Simulation summary

Within r2SCAN molecular dynamics, the recoil ejection of Si from the surface of low-cristobalite SiO₂(101) carrying 4.9 Si-H per square nanometre (single trajectory, Si bonded to 4 O atoms of the slab and 2.36 Å lower than the highest atom, given 30.41 eV of kinetic energy along the outward normal, 1.63 nm² supercell, T = 0 K) is found to have a potential energy gain after 37.11 fs of 21.07 eV, a potential energy gain after 46.88 fs of 22.31 eV, a potential energy gain after 60.88 fs of 23.25 eV, a potential energy gain after 97.14 fs of 23.91 eV and a potential energy gain after 127.14 fs of 23.21 eV.
Within r2SCAN molecular dynamics, the recoil ejection of SiH3 from the surface of initially bare Si(111), with adatoms and rest atoms (2×2), then modified (added H: 15.6 per nm²) (recoil: 3.928 eV to whole SiH₃, direction: outward normal, surface attachment: 1 Si-Si bond, depth of group's Si below highest atom: 0.73 Å, cell: 1.54 nm², temperature: 0 K, one trajectory) is found to have a potential energy gain after 12.38 fs of 0.80 eV, a potential energy gain after 22.9 fs of 1.54 eV, a potential energy gain after 38.3 fs of 2.27 eV, a potential energy gain after 60.3 fs of 2.95 eV and a potential energy gain after 93.3 fs of 3.53 eV.
Within r2SCAN molecular dynamics, the recoil ejection of Al from the surface of fluorinated α-Al₂O₃(0001) with 15.3 bridging F per nm² (single trajectory, Al bonded to 6 O atoms of the slab and 2.89 Å lower than the highest atom, given 16.96 eV of kinetic energy along the outward normal, 1.37 nm² supercell, T = 0 K) is found to have a potential energy gain after 4.99 fs of 1.92 eV, a potential energy gain after 10.42 fs of 3.67 eV, a potential energy gain after 15.25 fs of 4.04 eV, a potential energy gain after 21.46 fs of 4.91 eV, a potential energy gain after 28.59 fs of 7.93 eV and a potential energy gain after 36.37 fs of 10.45 eV.
Within r2SCAN molecular dynamics, one impact of a neutral 50 eV Ar atom on p(2×2) buckled-dimer model of the bare Si₀.₅Ge₀.₅(100) surface (at 55° polar incidence onto a 0 K slab, trajectory passing 1.65 Å from Ge at the top and 1.99 Å from Ge 1.5 Å lower, depths measured from the host's highest atom, positive downward, negative above) (remark: one trajectory, not a mean) is found to have a potential energy gain after 0.8 fs of 0.00 eV, a potential energy gain after 5 fs of 0.09 eV, a potential energy gain after 9.2 fs of 0.57 eV, a potential energy gain after 13.4 fs of 2.06 eV, a potential energy gain after 17.8 fs of 4.59 eV and a potential energy gain after 22.2 fs of 5.90 eV.